First-principles data

compound & symmetry & system & theory & remark & substitutional energy [eV] \\
\hline
Zr$_{3}$Zn$_{3}$N & Fd$\bar{3}$m, No. 227 & Zn-site Al (12-fold site), 1 in 12 & DFT-PBEsol & - & -0.4 \\
CaLaPt$_{4}$Sn$_{2}$ & P$\bar{6}$m2, No. 187 & Sn-site In, 1 in 8 & DFT-HSE06 & doubtful: it includes the strain energy of another functional's geometry & 0.1 \\